1. V3GaC (space group Cmcm), at 1.5 GPa: PET-MAD-S 1.6 (machine-learned potential) cell volume per atom 11.9 Å³ per atom
2. MnAl2Ga (space group P63/mmc), spiral order, spins rotating in 90° steps: LDA (remark: doubtful) energy relative to the ferromagnetically initialized state 8.089 meV per Mn atom
3. MoPd (space group Pmma), +4.5% biaxial strain parallel to (100), zero out-of-plane strain: OFR2 density of states within about 0.2 eV of the Fermi energy 0.894 states/eV per atom, average Fermi velocity 3.313 10⁵ m/s
4. Hf2Sn3Te10 (space group P-3m1), (0001)-plane biaxial strain: -1%: rev-vdW-DF2 cell volume per atom 31.3 Å³ per atom
5. TiSHCl (space group R3m): HSE06+D3(BJ) cell volume per atom 13.7 Å³ per atom
6. Ni3In2Bi (space group P63/mmc): OFR2 (remark: doubtful: it includes the strain energy of another functional's geometry) ΔE vs. P-6m2 order 7.674 meV per atom
7. ordered MgS0.25Se0.25Te0.5 (space group P-4m2): SevenNet-l3i5 (machine-learned potential) compression modulus 38 GPa
8. Sn3S3Se2Te (space group P3m1), (0001)-plane biaxial strain: -1.6%: rev-vdW-DF2 (remark: doubtful: the average over energy may be far from the value at the Fermi level itself, and can even change the other way) density of states within about 0.2 eV of the Fermi energy 0.223 states/eV per atom
9. InGaPAs (space group Cm): LDA cell volume per atom 23.5 Å³ per atom
10. C10H5Cl2NO2 (space group P-1), at 2 gigapascals: HSE06+D3 calculated minimum direct band gap 3.727 eV
11. Sr4AuCd3 (space group Pmm2): SevenNet-0 (machine-learned potential) cell volume per atom 34.4 Å³ per atom
12. ZrPtS4 (space group P2/m), uniaxial strain ε = +0.5% along [001]: rVV10 conduction-band effective mass 0.43 m₀